Simulation summary

According to r2SCAN, cubic silicon (space group Fd$\bar{3}$m) (in biaxial tension in (100), equal strains in the plane, free along its normal) has a dilatation (V − V$_0$)/V$_0$ at ε$_{biaxial}$ = 0.8% of 1.0 %, a dilatation (V − V$_0$)/V$_0$ at ε$_{biaxial}$ = 2% of 2.5 %, a dilatation (V − V$_0$)/V$_0$ at ε$_{biaxial}$ = 4% of 5.0 %, a dilatation (V − V$_0$)/V$_0$ at ε$_{biaxial}$ = 6% of 7.3 %, a dilatation (V − V$_0$)/V$_0$ at ε$_{biaxial}$ = 8% of 9.5 % and a dilatation (V − V$_0$)/V$_0$ at ε$_{biaxial}$ = 10% of 11.2 %.
According to rev-vdW-DF2//r2SCAN+rVV10, InMe3 adsorbed on amorphous Al2O3 with 7.2 F per nm² (coverage 0.90 per nm², reacted: split into InC2H6 (on F) and CH3 (on Al), 1 In-C bond opened) (remark: not checked against measurements; one small patch, and a learned potential made the glass; the surface is metastable, as it has a lower form; other products may be lower) has a reaction energy for chemisorption from the gas, with reaction at the surface (negative = exothermic) of -1.68 eV.